DFT results

Crystal, Space group, System, Theory, Remark, Result
BaBr₆Ca₂, P3̄1m, +2.4% uniaxial strain along [0001], DFT (PBEsol), -, calculated band gap 4.74 eV
Mg2PbSiAs4, I-4, -, DFT (r2SCAN), -, effective mass of electrons 0.33 m₀
InVO2, R-3m, +4.5% shear strain between [0001] and [1-100], PET-OMat-S (machine-learned potential), -, strain energy Es 2.731 meV/atom; σ_shear 1.260 GPa
L12 NbZn3, Pm-3m, -, DFT (PBEsol), -, lowest ω_opt(Γ) (< 0 if imaginary) 147.7 cm⁻¹
hexagonal Mn₃Sn, -, -, DFT-LDA, doubtful: it includes the strain energy of another functional's geometry, E_form 0.57 eV/atom
C₅Si₇, P31m, -, PET-OMAD-S (machine-learned potential), -, cell volume per atom 11.6 Å³ per atom
PtTa, P4/nmm, +1.5% biaxial strain in the (100) plane, DFT (PBEsol), -, lowest ω_opt(Γ) (< 0 if imaginary) 110.9 cm⁻¹
OSc₃, P6₃/mcm, -, DFT (PBEsol), -, GH 55.37 GPa; VRH-averaged elastic modulus E 136.8 GPa; C11 154.4 GPa; C12 58.41 GPa; C13 38.99 GPa; C33 192.8 GPa
Al₂As₂Cs₂S, C2/m, at 8 GPa, PET-OMat-S (machine-learned potential), -, cell volume per atom 24.9 Å³ per atom
Ruddlesden-Popper Ba2ZrO4, I4/mmm, -, DFT (PBEsol), -, calculated band gap 2.98 eV
Ba2TlVO6, Fm-3m, -, DFT (r2SCAN), without LO-TO splitting, highest Γ-point phonon frequency 750 cm⁻¹
AuGeYZn₂, I4mm, -, hybrid DFT (HSE06), -, calculated band gap 0.00 eV
AgIrS2, P-3m1, on the lattice of NaIrS2, DFT (r2SCAN), -, mean nearest-neighbour distance 2.523 Å; Ag-site bond length averaged over the 8 nearest neighbours 2.935 Å
KRb3Br2Cl2F4, Amm2, -, WC, doubtful: it includes the strain energy of another functional's geometry, "energy of mixing ΔE_mix (reference states: KRb₃Cl₄F₄ and KRb₃Br₄F₄, both in space group Amm2) -4.338 meV/atom"
CaLa₂O₄, Fd3̄m, -, DFT (PBEsol), without LO-TO splitting, highest Γ-point phonon frequency 478 cm⁻¹
AuBr₂Cl₂K₂, Cmmm, -1% biaxial strain in the (001) plane, DFT (PBEsol), without LO-TO splitting, highest Γ-point phonon frequency 270 cm⁻¹
As₄OsSi₄, P1, on the lattice of OsSi4P4, DFT (PBEsol), -, lowest ω_opt(Γ) (< 0 if imaginary) 124.9 cm⁻¹; one-third of the trace of the high-frequency dielectric tensor 16.17; directionally averaged long-wavelength refractive index 4.021
PtSSe, P2/m, -, rVV10, without LO-TO splitting, highest Γ-point phonon frequency 314 cm⁻¹
AlN₆Sc₅, Cmmm, -, hybrid DFT (HSE06), -, vt (polycrystal) 6.337 km s⁻¹; ΘD (elastic) 939.2 K
Pt₂S₄Se₄SnW, C2/m, -, r2SCAN+rVV10, -, E_form -0.49 eV/atom
C₃HfSi₂, P3m1, -, rev-vdW-DF2, -, E_form -0.12 eV/atom
AsGa₂N, P3m1, "+1% biaxial strain in the (0001) plane, other dimensions held", hybrid DFT (HSE06), -, density of states within about 0.2 eV of the Fermi energy 0.093 states/eV per atom; strain energy Es 2.378 meV/atom; direction-averaged in-plane stress σip (positive for tension) 2.244 GPa
Al₃Co₂Pt, P4/mmm, -, DFT (r2SCAN), -, cell volume per atom 12.3 Å³ per atom
ordered In₀.₅Ga₀.₅BiS, Cm, +3.38% shear strain between [001] and [010], HSE06+D3(BJ), -, lowest ω_opt(Γ) (< 0 if imaginary) 47.25 cm⁻¹
Mg₃Si₂Sr, Pn3̄m, -, DFT (r2SCAN), -, cell volume per atom 25.8 Å³ per atom
FeGaMnNi, F4̄3m, -, hybrid DFT (HSE06), doubtful, E_form -0.05 eV/atom
Au₂CdSn, Fm3̄m, -, hybrid DFT (HSE06), -, calculated band gap 0.00 eV
AgLiNaSb, F4̄3m, -, hybrid DFT (HSE06), -, calculated band gap 0.70 eV
ordered Ag₂CdSiSe₃.₅S₀.₅, Pm, -, MS-PBEl, -, directional harmonic mean hole mass ⟨1/mh*⟩⁻¹ 0.535 m₀
Al3As3Si3Se2S, P31m, -, rev-vdW-DF2, -, bulk modulus 34 GPa
ZrPb3O8, C222, -, hybrid DFT (HSE06), doubtful: the cell and its end members may not have kept one structure, "energy of mixing ΔE_mix (reference states: PbO₂ and ZrO₂, both in space group I41/amd) 16.68 meV/atom"
Ti3N, R-3c, -, GFN1-xTB (tight binding), without LO-TO splitting, highest Γ-point phonon frequency 335 cm⁻¹